Simulation summary

A neutral Ti vacancy in A15 Ti3Ir (space group Pm-3n) (32-atom cell) was studied in DFT (r2SCAN), where its average outward displacement of the defect's nearest neighbors equals -0.026 Å and its largest displacement of a host atom equals 0.417 Å.
Al incorporated on the Mo sublattice (Al_Mo) in MoSiC2 (space group P-4m2, #115) (1 in 8) was studied in DFT (LDA), where its density of electronic states g(E) within roughly 0.4 eV on either side of the Fermi level equals 0.589 states/eV per atom.